Computed values

| crystal | symmetry | case | functional | result |
|---|---|---|---|---|
| V6CoRh | Pm-3 | - | MS0 | E_form -0.30 eV per atom |
| Au2Cu13 (001) | P-1, #2 | slab thickness = 11.0 Å | HSE06 hybrid DFT | theoretical energy band gap 0.00 eV |